Calculated properties

crystal & symmetry & method & result \\
\hline
RbCeCuBr$_{6}$ & P$\bar{1}$, No. 2 & r²SCAN+rVV10 & nearest neighbours (Cu–Br) 2.50 Å; nearest neighbours (Ce–Br) 2.76 Å; nearest neighbours (Rb–Br) 3.37 Å \\
CaNiC$_{2}$ & Amm2, No. 38 & r²SCAN & nearest neighbours (C–C) 1.33 Å; nearest neighbours (Ni–C) 1.96 Å; nearest neighbours (Ca–C) 2.69 Å \\
ScAg2Zn & Fm-3m & r²SCAN & nearest neighbours (Ag–Zn) 2.83 Å; nearest neighbours (Sc–Ag) 2.83 Å \\
Ti$_{5}$Bi & P$\bar{6}$2m, No. 189 & r²SCAN & nearest neighbours (Ti–Ti) 2.87 Å; nearest neighbours (Ti–Bi) 2.94 Å \\
Zr$_{4}$AlAs & P4/mcc, No. 124 & r²SCAN & nearest neighbours (Al–Al) 2.75 Å; nearest neighbours (As–As) 2.75 Å; nearest neighbours (Zr–As) 2.84 Å \\
Hf$_{2}$FeNiBi$_{2}$ & I$\bar{4}$2d, No. 122 & r²SCAN & nearest neighbours (Hf–Fe) 2.65 Å; nearest neighbours (Fe–Bi) 2.67 Å; nearest neighbours (Ni–Bi) 2.68 Å \\
Na2Pa2O5Cl2 & I4/mmm & r²SCAN & nearest neighbours (Pa–O) 2.12 Å; nearest neighbours (Na–O) 2.79 Å; nearest neighbours (Pa–Cl) 2.83 Å \\
ordered inverse spinel magnesium gallate & P4$_{1}$22, No. 91 & r²SCAN & nearest neighbours (Ga–O) 1.86 Å; nearest neighbours (Mg–O) 2.04 Å \\
pyrochlore Hg$_{2}$Co$_{2}$SF$_{6}$ & - & r²SCAN+U & nearest neighbours (Co–F) 2.07 Å; nearest neighbours (Hg–S) 2.34 Å \\
La$_{3}$PdC & C2/m, No. 12 & r²SCAN & nearest neighbours (La–C) 2.56 Å; nearest neighbours (Pd–Pd) 3.02 Å \\
SrSn$_{3}$ & R$\bar{3}$m, No. 166 & r²SCAN & nearest neighbours (Sn–Sn) 3.01 Å; nearest neighbours (Sr–Sn) 3.47 Å \\
Ba2LuRhO6 & Fm-3m & r²SCAN & nearest neighbours (Rh–O) 1.96 Å; nearest neighbours (Lu–O) 2.17 Å; nearest neighbours (Ba–O) 2.92 Å \\
Ti$_{3}$NbAu$_{2}$C$_{2}$ & P3m1, No. 156 & r²SCAN & nearest neighbours (Ti–C) 2.11 Å; nearest neighbours (Nb–C) 2.18 Å; nearest neighbours (Ti–Au) 2.84 Å \\
Sr5Ga2Sb & I4/mcm & r²SCAN & nearest neighbours (Ga–Ga) 2.58 Å; nearest neighbours (Sr–Ga) 3.29 Å; nearest neighbours (Sr–Sb) 3.57 Å \\
CaFe$_{4}$Ge$_{6}$ & I$\bar{4}$2m, No. 121 & r²SCAN & nearest neighbours (Fe–Ge) 2.32 Å; nearest neighbours (Ca–Ge) 3.09 Å \\
FeSn$_{4}$ & P4/mmm, No. 123 & r²SCAN & nearest neighbours (Fe–Sn) 2.78 Å \\
Ba2Zr2O5 & P4/mmm & r²SCAN & nearest neighbours (Zr–O) 2.10 Å; nearest neighbours (Ba–O) 2.93 Å \\
Cs$_{2}$Cu$_{3}$SnF$_{12}$ & P2$_{1}$/c, No. 14 & r²SCAN & nearest neighbours (Cu–F) 1.89 Å; nearest neighbours (Sn–F) 1.97 Å; nearest neighbours (Cs–F) 3.10 Å \\
Hf2SiAsTe2 & P-4m2 & r²SCAN+rVV10 & nearest neighbours (Si–As) 2.62 Å; nearest neighbours (Hf–Si) 2.76 Å; nearest neighbours (Hf–Te) 2.96 Å \\
ScFePd$_{6}$ & P4/mmm, No. 123 & r²SCAN & nearest neighbours (Fe–Pd) 2.72 Å; nearest neighbours (Pd–Pd) 2.72 Å; nearest neighbours (Sc–Pd) 2.77 Å \\
NiMn2S4 & C2/m & r²SCAN & nearest neighbours (Ni–S) 2.38 Å; nearest neighbours (Mn–S) 2.39 Å \\
V$_{2}$O$_{4}$F & Cc, No. 9 & r²SCAN+U & nearest neighbours (V–O) 1.63 Å; nearest neighbours (V–F) 1.82 Å \\
FeIr$_{2}$Pt & I$\bar{4}$m2, No. 119 & r²SCAN & nearest neighbours (Fe–Ir) 2.71 Å; nearest neighbours (Fe–Pt) 2.71 Å; nearest neighbours (Ir–Ir) 2.71 Å \\
KNa$_{2}$PuCl$_{6}$ & R3, No. 146 & r²SCAN+rVV10 & nearest neighbours (Na–Cl) 2.72 Å; nearest neighbours (Pu–Cl) 2.73 Å; nearest neighbours (K–Cl) 3.02 Å \\